{"formula": "Ti₂Ga₃(110) surface", "sg": "P4/m", "case": "13.2 Å film", "xc": "r²SCAN", "mean density of states in a window of roughly ±0.2 eV centred on EF [states/eV per atom]": 0.672}
{"formula": "RhCoNiAl3", "sg": "P4mm", "case": "(110) surface, 4.1 Å film", "xc": "r²SCAN", "mean density of states in a window of roughly ±0.2 eV centred on EF [states/eV per atom]": 0.506, "spin polarization ratio near the Fermi energy [%]": -13.47, "maximum local spin moment [Bohr magnetons]": 1.242}